DFT results

wurtzite GaN [P63mc], Cu on Ga's site, charge -1, 1 unpaired electron, no free-carrier scattering, 1e20 defects/cm³, averaged over directions / r2SCAN + T-matrix and Boltzmann transport (remark: this method missed its lab check on dopants that give free carriers; leaves out scattering by the defect's spin or reorientation) / lattice thermal conductivity κ<sub>L</sub> at 300 K in the mass-only approximation for defect scattering 236 W/m·K
zinc-blende GaAs [F-43m], Bi on As's site, neutral, 1e20 defects/cm³ / HSE06 (partly with r2SCAN force constants) + T-matrix and Boltzmann transport (remark: the same calculation in r2SCAN missed its lab check) / lattice thermal conductivity κ<sub>L</sub> at 300 K in the mass-only approximation for defect scattering 27.8 W/m·K / lattice thermal conductivity at 300 K with defect scattering from force-constant changes only 39.7 W/m·K
zincblende silicon carbide, boron substitutional on carbon (BC), -1 charge state, excluding phonon scattering by free carriers / PBEsol (partly with r2SCAN force constants) + T-matrix and Boltzmann transport (remark: the same calculation in r2SCAN missed its lab check on dopants that give free carriers; the defect's scattering is probably a little low; the change in the bonds probably reaches beyond the atoms calculated) / lattice contribution to the thermal conductivity at 300 K with 1 × 10¹⁷ defects per cm³ 483 W/m·K / κ<sub>L</sub> at 300 K with 1 × 10¹⁸ defects/cm³ 482 W/m·K / k<sub>L</sub> (300 K, defect conc. 1e19 cm⁻³) 476 W/m·K / lattice contribution to the thermal conductivity at 300 K with 1 × 10²⁰ defects per cm³ 426 W/m·K / κ<sub>L</sub> at 300 K with 1 × 10²¹ defects/cm³ 276 W/m·K
C [Fd-3m], interstitial Fe, charge +1, 1 unpaired electron, no free-carrier scattering / PBEsol (partly with r2SCAN force constants) + T-matrix and Boltzmann transport (remark: the same calculation in r2SCAN missed its lab check on dopants that give free carriers; leaves out scattering by the defect's spin or reorientation; rough, as it's largely extrapolated to long waves; from a small supercell, whose images affect the defect strongly) / κ<sub>L</sub> at 300 K with 1 × 10²¹ defects/cm³ 131 W/m·K
α-aluminum oxide, iridium substitutional on aluminum (IrAl), neutral charge state, defect density 1×10²⁰ cm⁻³ / r2SCAN + T-matrix and Boltzmann transport (remark: this method missed its lab check) / phonon thermal conductivity normal to the c-axis at 300 K 25.4 W/m·K / c-axis lattice thermal conductivity κ<sub>L</sub> at 300 K 26.1 W/m·K
wurtzite ZnO [P63mc], Cd on Zn's site, neutral, 1e20 defects/cm³, averaged over directions / PBEsol (partly with r2SCAN force constants) + T-matrix and Boltzmann transport (remark: the same calculation in r2SCAN missed its lab check) / k<sub>L</sub> (T = 300 K, boundary scattering length 20 nm) 9.11 W/m·K / k<sub>L</sub> (T = 300 K, boundary scattering length 100 nm) 16.2 W/m·K / k<sub>L</sub> (T = 300 K, boundary scattering length 1000 nm) 24.5 W/m·K
aluminum nitride (AlN), antimony substitutional on aluminum (SbAl), direction-averaged, q = -2, n<sub>def</sub> = 1e20 cm⁻³, carrier-phonon scattering not included / PBEsol (partly with r2SCAN force constants) + T-matrix and Boltzmann transport (remark: the same calculation in r2SCAN missed its lab check on dopants that give free carriers; the defect's scattering is probably a little low; from a small supercell, whose images affect the defect strongly) / lattice thermal conductivity at 300 K with defect scattering from force-constant changes only 98.3 W/m·K
ZnInGaO4 [R3m], vacancy on Zn's site, ordered model, charge -2, no free-carrier scattering, averaged over directions / r2SCAN + T-matrix and Boltzmann transport (remark: this method missed its lab check on dopants that give free carriers; the defect's scattering is probably a little low; the real, disordered material conducts heat much less well; a lower structure may have been missed; this charge state may not be the stable one) / lattice contribution to the thermal conductivity at 300 K with 1 × 10¹⁷ defects per cm³ 24.8 W/m·K / κ<sub>L</sub> at 300 K with 1 × 10¹⁸ defects/cm³ 24.6 W/m·K / k<sub>L</sub> (300 K, defect conc. 1e19 cm⁻³) 23.7 W/m·K / lattice contribution to the thermal conductivity at 300 K with 1 × 10²⁰ defects per cm³ 18.5 W/m·K / κ<sub>L</sub> at 300 K with 1 × 10²¹ defects/cm³ 9.51 W/m·K